Calculated properties

With PW91, we obtain for trigonal Sn4C3Ge [No. 156] (+1.5% biaxial strain in the (11-20) plane) a density of electronic states g(E) within roughly 0.2 eV on either side of the Fermi level of 0.263 states/eV per atom, a strain energy E_s of 3.942 meV/atom and a mean biaxial stress (tension positive) of 2.309 GPa.
With GFN1-xTB (tight binding), we obtain for orthorhombic AlB3P4 [No. 44] a density of electronic states g(E) within roughly 0.2 eV on either side of the Fermi level of 0.138 states/eV per atom.
Calculations on orthorhombic ZnB2CGe [No. 31] with GGA-PBEsol yield a density of electronic states g(E) within roughly 0.2 eV on either side of the Fermi level of 0.154 states/eV per atom.
With WC, we obtain for Ce2AuO4 [I4/mmm] a density of electronic states g(E) within roughly 0.2 eV on either side of the Fermi level of 1.686 states/eV per atom, a spin polarisation in the vicinity of the Fermi level of 88.61 % and a max. atomic spin moment m_s of 0.709 μB.
With GGA-PBEsol, we obtain for ZrTa2W2C5 [Imm2] a density of electronic states g(E) within roughly 0.2 eV on either side of the Fermi level of 0.400 states/eV per atom.
Calculations on monoclinic PtCo3V2Si2 [No. 6] with DFT-LDA yield a density of electronic states g(E) within roughly 0.2 eV on either side of the Fermi level of 0.666 states/eV per atom.
Calculations on an atomically thin sheet of HfPtSe3Te with GGA-PBE (remark: doubtful) yield a density of electronic states g(E) within roughly 0.2 eV on either side of the Fermi level of 0.152 states/eV per atom.
Calculations on tetragonal La2MnSiO6 [No. 123] with GGA-PBEsol yield a density of electronic states g(E) within roughly 0.2 eV on either side of the Fermi level of 0.209 states/eV per atom, a spin polarisation in the vicinity of the Fermi level of -68.03 % and a max. atomic spin moment m_s of 3.020 μB.
With SCAN, we obtain for B2 AuMg [Pm-3m] (+3.6% uniaxial strain along [001]) a density of electronic states g(E) within roughly 0.2 eV on either side of the Fermi level of 0.264 states/eV per atom, an average band velocity magnitude at E_F of 14.27 10⁵ m/s and a longitudinal stress in uniaxial tension (+) or compression (−) of 1.669 GPa.
Calculations on hP6-WB2 with GGA-PBE yield a density of electronic states g(E) within roughly 0.2 eV on either side of the Fermi level of 0.121 states/eV per atom.
With LAK, we obtain for CaAgGaSb2 [P3m1] (+2% biaxial strain in the (0001) plane) a density of electronic states g(E) within roughly 0.2 eV on either side of the Fermi level of 0.219 states/eV per atom.
With vdW-DF-C09, we obtain for trigonal LiMo3S6 [No. 164] a density of electronic states g(E) within roughly 0.2 eV on either side of the Fermi level of 0.569 states/eV per atom.
With PW91, we obtain for orthorhombic AgCu2Sn [No. 38] (-0.75% biaxial strain in the (100) plane) a density of electronic states g(E) within roughly 0.2 eV on either side of the Fermi level of 0.258 states/eV per atom.
Calculations on A15 V3Sn (+0.5% biaxial strain in the (001) plane) with GGA-PBE yield a density of electronic states g(E) within roughly 0.2 eV on either side of the Fermi level of 1.483 states/eV per atom, a strain energy E_s of 0.301 meV/atom and a mean biaxial stress (tension positive) of 0.870 GPa.
With PBE+U, we obtain for cubic Pr3GaC [No. 221] a density of electronic states g(E) within roughly 0.2 eV on either side of the Fermi level of 0.618 states/eV per atom, a spin polarisation in the vicinity of the Fermi level of 0.60 % and a max. atomic spin moment m_s of 1.945 μB.
With GGA-PBEsol, we obtain for cubic YTaReZn [No. 216] a density of electronic states g(E) within roughly 0.2 eV on either side of the Fermi level of 0.726 states/eV per atom and an average band velocity magnitude at E_F of 3.303 10⁵ m/s.